- SrBiO3 (space group P21/c): DFT-r2SCAN computed minimum vertical gap between the valence and conduction bands 1.44 eV
- potassium sodium scandium iodide KNa2ScI6 (space group R3): DFT-HSE06 computed minimum vertical gap between the valence and conduction bands 3.67 eV
- BeHg$_2$Te$_3$ (space group Cmc2$_1$, #36): DFT-HSE06 computed minimum vertical gap between the valence and conduction bands 1.16 eV
- Cr3BO6 (space group Pnma): DFT-HSE06 computed minimum vertical gap between the valence and conduction bands 4.26 eV